Simulation summary

orthorhombic Ba₂Ga₂O₅ [Pbca] by DFT-HSE06 => calculated smallest direct band-gap energy E_g,dir 4.84 eV, calculated E_g^SOC 4.79 eV, calculated density 5.71 g/cm³, energy relative to the most stable decomposition products 37 meV/atom
cubic ZrZn [Pm3̄m] by DFT-r2SCAN => line resistivity at 8 nm linewidth and 300 K (square cross-section, r2SCAN) 93.5 uOhm cm
CaCN2 [R-3m] by DFT-HSE06 => calculated energy gap 4.77 eV
Ca4GaSn3 [Pmm2] by r²SCAN+rVV10 => bulk modulus 44 GPa
AgCuZnSiTe4 [I-4], temperature: 300 by r²SCAN+rVV10 => maximum directional lattice thermal conductivity at 300 K from the Boltzmann transport equation with r2SCAN 3.41 W m-1 K-1, Tr(κ_L)/3 of the isotopically pure material at 300 K (BTE, r2SCAN functional) 3.34 W m-1 K-1, r2SCAN BTE 4ph share of heat-carrying phonon scattering at T = 300 K 20.0 %, phonon MFP at 50% of cumulative κ_L at 300 K from the Boltzmann transport equation with r2SCAN 97.0 nm, aa component of the lattice thermal conductivity tensor at 300 K (BTE with r2SCAN force constants) 3.41 W m-1 K-1, r2SCAN lattice thermal conductivity κ_L in the b direction at 300 K from the phonon Boltzmann equation 3.41 W m-1 K-1
monoclinic Mn₂Au₅ [C2/m], (3 1 1̄) slab by DFT-r2SCAN => E_vac − E_F 4.83 eV
Sc6Ni2Si [P-62m] by DFT-r2SCAN => hyperbolic bandwidth 0.00 eV, CIELAB chroma C*_ab 3, CIELAB L* 74, a* value 3, b* (yellowness/blueness) -1, lowest principal plasma energy 1.69 eV
triclinic Fe₁₃Pb₂ [P1̄] by DFT-r2SCAN => magnetic moment 2.33 Bohr magnetons per atom
Ba3Pt7B2 [R-3m] by DFT-r2SCAN => magnetic moment 0.00 Bohr magnetons per atom
W6Mo [R-3] by DFT-r2SCAN => calculated density 17.92 g/cm³, energy relative to the most stable decomposition products 4 meV/atom, cohesive energy per atom 7.63 eV atom⁻¹, DOS at the Fermi level 0.40 per eV per atom
Sc6WO12 [R-3] by r²SCAN, of the electrons alone, at long wavelengths => optical anisotropy Δn 0.051, refr. index 2.194
trigonal K₂Pb₂Ge₂O₇ [P3̄] by DFT-r2SCAN => average volume per atom 17.6 Å³ per atom
monoclinic PbLu₂Te₄ [P2/m] by r²SCAN+rVV10 => aa component of the lattice thermal conductivity tensor at 300 K (BTE with r2SCAN force constants) 1.49 W m-1 K-1, r2SCAN lattice thermal conductivity κ_L in the b direction at 300 K from the phonon Boltzmann equation 1.90 W m-1 K-1, phonon thermal conductivity along the c axis at 300 K from r2SCAN Boltzmann transport calculations 1.29 W m-1 K-1, phonon MFP at 50% of cumulative κ_L at 300 K from the Boltzmann transport equation with r2SCAN 20.4 nm, Tr(κ_L)/3 of the isotopically pure material at 300 K (BTE, r2SCAN functional) 1.52 W m-1 K-1, r2SCAN BTE 4ph share of heat-carrying phonon scattering at T = 300 K 9.6 %
CuGaSnSe4 [I-4] by DFT-r2SCAN => average volume per atom 25.1 Å³ per atom
Ag2Ga2SeS3 [C2] by DFT-r2SCAN => aa component of the lattice thermal conductivity tensor at 300 K (BTE with r2SCAN force constants) 0.79 W m-1 K-1, r2SCAN lattice thermal conductivity κ_L in the b direction at 300 K from the phonon Boltzmann equation 0.79 W m-1 K-1, phonon thermal conductivity along the c axis at 300 K from r2SCAN Boltzmann transport calculations 0.85 W m-1 K-1, phonon MFP at 50% of cumulative κ_L at 300 K from the Boltzmann transport equation with r2SCAN 7.9 nm, Tr(κ_L)/3 of the isotopically pure material at 300 K (BTE, r2SCAN functional) 0.79 W m-1 K-1, r2SCAN BTE 4ph share of heat-carrying phonon scattering at T = 300 K 27.6 %
trigonal LiYCu₂Ge₂ [P3̄m1] by r²SCAN with the coupling to phonons => r2SCAN electronic specific heat coefficient γ, including any spin-orbit correction 7.00 mJ/(mol K²)
tetragonal AgZnGaTe₃ [I4̄2d] by DFT-r2SCAN => E_form -0.41 eV atom⁻¹
triclinic Y₄Zr₃O₁₂ [P1̄], (2 0 1̄) slab by DFT-r2SCAN => γ_surf 1.19 J/m^2
tetragonal Ag₂ZnSiTe₄ [I4̄2m] by HSE06+D3 => calculated smallest direct band-gap energy E_g,dir 1.10 eV, calculated density 5.97 g/cm³, energy relative to the most stable decomposition products 37 meV/atom
rhombohedral Sc₂SbS [R3̄m], spin-orbit: if heavy by Eliashberg theory (on r²SCAN's linear response, with PBEsol's spin-orbit correction) => superconducting critical temperature T_c (isotropic Migdal–Eliashberg, r2SCAN, with any spin–orbit coupling correction) 0.8 K, anisotropic Migdal–Eliashberg critical temperature T_c (r²SCAN, SOC-corrected where applicable) 0.9 K, λ_ep 0.45, logarithmic average phonon frequency ω_log 19.4 meV, r2SCAN electronic specific heat coefficient γ, including any spin-orbit correction 6.51 mJ/(mol K²), clean-limit London penetration depth (r2SCAN, with any spin-orbit correction) 62 nm
NaCl-type barium polonide by DFT-r2SCAN => aa component of the lattice thermal conductivity tensor at 300 K (BTE with r2SCAN force constants) 5.60 W m-1 K-1, r2SCAN lattice thermal conductivity κ_L in the b direction at 300 K from the phonon Boltzmann equation 5.60 W m-1 K-1, phonon thermal conductivity along the c axis at 300 K from r2SCAN Boltzmann transport calculations 5.60 W m-1 K-1, phonon MFP at 50% of cumulative κ_L at 300 K from the Boltzmann transport equation with r2SCAN 31.3 nm, Tr(κ_L)/3 of the isotopically pure material at 300 K (BTE, r2SCAN functional) 5.61 W m-1 K-1, r2SCAN BTE 4ph share of heat-carrying phonon scattering at T = 300 K 19.0 %
monoclinic monocalcium aluminate [P2₁/m] by DD-r²SCANH => DD-r2SCANH minimum direct gap minus fundamental gap 0.00 eV
CsCd4As3 [P4/mmm] by DFT-HSE06 => calculated smallest direct band-gap energy E_g,dir 0.82 eV, calculated E_g^SOC 0.73 eV, calculated density 5.90 g/cm³, energy relative to the most stable decomposition products -16 meV/atom
hexagonal magnesium boron nitride [P6₃cm] by DFT-HSE06 => magnetic moment 0.00 Bohr magnetons per atom
hafnium lead carbide MAX phase by r²SCAN+rVV10 => G 87 GPa, Young's modulus 215 GPa
φ-Mn₃Al₁₀ by DFT-r2SCAN => magnetic moment 0.00 Bohr magnetons per atom
orthorhombic Cd₄OS₃ [Pmn2₁] by DFT-HSE06 => calculated smallest direct band-gap energy E_g,dir 1.77 eV
rhombohedral InSnO₂ [R3̄m] by the Boltzmann equation for a metal (r²SCAN, scaled by Ziman's formula, with PBEsol's spin-orbit correction) => phonon contribution to the resistivity at 77 K from Ziman's formula with the r2SCAN functional and any spin-orbit coupling (SOC) correction 3.27 uOhm cm
MgHf3N4 [Pm-3m] by DFT-r2SCAN => transparency bandwidth above the lowest plasmon energy 1.01 eV, hyperbolic bandwidth 0.00 eV, CIELAB chroma C*_ab 41, CIELAB L* 75, a* value -13, b* (yellowness/blueness) 39
tetragonal Zr₂MoSi₂ [P4/mbm] by DFT-r2SCAN => average volume per atom 17.1 Å³ per atom
KCuO [I4/mmm] by r²SCAN+U+rVV10 => calculated smallest direct band-gap energy E_g,dir 2.07 eV
orthorhombic Sc₃MgC₄ [Immm], (1 0 1) slab by DFT-r2SCAN => γ_surf 1.79 J/m^2